## O-deficient orthorhombic Pca2_1 ZrO<sub>2</sub> with uncompensated vacancies on 3.12% of the O sites, σ = 0, Zr<sub>32</sub>O<sub>62</sub> simulation cell, monodomain, direction 1 = longest axis, direction 3 = +P defined from the fluorite structure
GGA-PBEsol results
remark: not checked against measurements
C<sub>11</sub>: 361 GPa
C<sub>22</sub>: 357 GPa
C<sub>33</sub>: 324 GPa
C<sub>23</sub>: 117 GPa
C<sub>13</sub>: 111 GPa
C<sub>12</sub>: 148 GPa

## Ca-substituted polar orthorhombic ZrO<sub>2</sub> with Ca on 3.12% of cation sites and 1.56% of the O sites vacant to compensate it, biaxially strained (+2%) (111) film, one Zr<sub>31</sub>CaO<sub>63</sub> special quasi-random supercell, monodomain state, direction 1 the long axis and direction 3 the polar axis, with P measured from fluorite
r²SCAN results
remark: not checked against measurements
C<sub>11</sub>: 256 GPa
C<sub>22</sub>: 356 GPa
C<sub>33</sub>: 362 GPa
C<sub>23</sub>: 113 GPa
C<sub>13</sub>: 71 GPa
C<sub>12</sub>: 95 GPa

## polar orthorhombic (Pca21) ZrO2 with La on 6.25% of the cation sites and H on 3.12% of the anion sites, stress-free, one quasi-random Zr30La2O62H2 cell, single domain, axis 1 the long one and 3 along the polarization as counted from fluorite
r²SCAN results
remark: not checked against measurements
C<sub>11</sub>: 322 GPa
C<sub>22</sub>: 360 GPa
C<sub>33</sub>: 354 GPa
C<sub>23</sub>: 122 GPa
C<sub>13</sub>: 96 GPa
C<sub>12</sub>: 126 GPa

## cation-deficient wurtzite ZnO with 2.08% of cation sites vacant to compensate La on 4.17% of cation sites, fully relaxed, single Zn<sub>45</sub>La<sub>2</sub>O<sub>48</sub> SQS, single domain
LDA results
remark: not checked against measurements
C<sub>11</sub>: 187 GPa
C<sub>12</sub>: 116 GPa
C<sub>13</sub>: 101 GPa
C<sub>33</sub>: 204 GPa
C<sub>44</sub>: 34 GPa